* monoclinic HfO2 (space group P21/c), F on O's site next to a vacancy of O, on the O site with 4 Hf neighbours at a mean 2.20 Å and the O site with 3 Hf neighbours at a mean 2.08 Å, net spin 1 μB at charge 0 and 0 μB at charge -1: DFT (r2SCAN) (remark: such barriers missed their lab check, and real ones can be far lower) classical electron-capture energy barrier from the crossing of the configuration-coordinate curves, initial charge 0 0.11 eV, Marcus barrier for electron capture in charge state 0 0.11 eV